Q: What does r²SCAN+U+rVV10 give for trigonal RbCdCrBr6 (P312, trigonal)?
A: The closest Cr–Br contact distance is 2.53 Å, the closest Cd–Br contact distance is 2.76 Å and the closest Rb–Br contact distance is 3.37 Å.

Task: estimate the r²SCAN result for MgZn2Ga3 (R-3m).
Answer: electric field gradient V_zz at Mg 0.81 ×10²¹ V/m², EFG asymmetry parameter η at the Mg site 0.00, magnitude of C_Q(Mg) 3.91 MHz, highest Mg NQR frequency 1.17 MHz, electric field gradient V_zz at Ga 3.43 ×10²¹ V/m² and EFG asymmetry parameter η at the Ga site 0.57

Q: What does HSE06 give for Pr2TiO5 (Pnma) (remark: 4f levels left out)?
A: The calculated direct gap E_g^dir is 5.27 eV.

Task: estimate the r²SCAN result for tetragonal Sr2Pd4ZnSn3 (P-4m2, tetragonal).
Answer: mean Bader charge on strontium atoms 1.43 e, mean Bader charge on palladium atoms -0.88 e, mean Bader charge on zinc atoms 0.20 e and mean Bader charge on tin atoms 0.15 e

Experiment gives BiF3 (cubic, Fm-3m) a refractive index of 1.74 (at 589 nm).
Q: What does r²SCAN shifted to the HSE06 gap give for orthorhombic bismuth(III) fluoride?
A: The static index of refraction (electronic only) is 1.85, the electronic part of the relative permittivity (ε_el) is 3.43, the n(589 nm) is 1.88, the birefringence Δn at long wavelengths is 0.005, the optical birefringence at 589 nm is 0.004 and the constringence is 42.

Q: What does r²SCAN+U+rVV10 give for CsMnSeBr6 (P1)?
A: The magnetic moment per atom is 0.00 μB/atom.

Task: estimate the r²SCAN result for RuRhPt4 (P4/mmm).
Answer: atomic volume 14.8 Å^3/atom

Task: estimate the r²SCAN+rVV10 result for rhombohedral Cs4Sc3NpSe8 (R-3m, rhombohedral).
Answer: number of 5p electrons per cesium atom in filled states 6.0, centroid of the occupied Cs 5p PDOS (E_VBM = 0) -9.86 eV, number of 3d electrons per scandium atom in filled states 1.6, number of 6d electrons per neptunium atom in filled states 2.0, number of 5f electrons per neptunium atom in filled states 4.2 and centroid of the occupied Np 5f PDOS (E_VBM = 0) -0.52 eV

Q: What does r²SCAN+rVV10 give for monoclinic CuClF10 (P2_1/c, monoclinic)?
A: The mean Bader charge on copper atoms is 1.56 e, the mean Bader charge on chlorine atoms is 2.67 e and the mean Bader charge on fluorine atoms is -0.42 e.

Task: estimate the r²SCAN result for Pd15InBi4 (P4/mmm).
Answer: density of states at the Fermi level 0.60 per eV per atom

Q: What does HSE06 give for orthorhombic ordered Mg0.5Cd0.5CoF4 (Cmmm, orthorhombic)?
A: The calculated bandgap energy is 4.50 eV.

Q: What does r²SCAN give for triclinic Ba2Sn8Bi (P-1, triclinic)?
A: The magnitude of C_Q(Bi) is 700 MHz and the highest Bi NQR frequency is 116 MHz.